Simulation summary

MACE-MPA-0 (machine-learned potential) predicts that ordered Sn0.4Si0.1Ge0.5 (space group Imm2, orthorhombic) (+3% uniaxial strain parallel to [010]) has a strain energy per atom of 4.127 meV atom⁻¹ and a uniaxial stress (tension positive) of 1.561 GPa.